Calculated properties

| formula | space group | case | theory | work function [eV] |
|---|---|---|---|---|
| FeNi₂Rh (111) | #123 | - | r²SCAN | 4.8 |
| Sc₃Ag₂Zn₂ (110) | #107 | - | r²SCAN | 3.9 |
| HfZr₄N₆ (001) | #63 | - | r²SCAN | 4.0 |
| NiCuBi₂ (022̄1) | #164 | treated as non-magnetic | r²SCAN | 4.2 |
| Hf₂Zr₃N₆ (0001) | #164 | - | r²SCAN | 5.5 |
| RuPtAs (111) | #225 | - | r2SCAN+rVV10 | 4.8 |
| cubic VFeSb (100) | - | - | r2SCAN+rVV10 | 3.6 |
| Cd₂Hf₅N₄ (0001) | #194 | - | r²SCAN | 4.3 |
| RbSc₃Th₂Se₆ (011̄4) | #164 | - | r²SCAN | 2.6 |
| NaHfTi2Ta4Bi2 | P4/mmm | (001) surface | r²SCAN | 2.2 |
| BaAlSi (110) | #198 | - | r²SCAN | 2.4 |
| RhSiP (100) | #31 | - | r²SCAN | 4.8 |
| titanium monosilicide (114) | #141 | - | r²SCAN | 4.0 |
| CaHf₂ZrN₄ (101̄0) | #194 | - | r²SCAN | 2.6 |
| CoPtP (210) | #62 | treated as non-magnetic | r²SCAN | 5.2 |
| Zr₃Cu₄Sn₄ (100) | #121 | - | r²SCAN | 4.2 |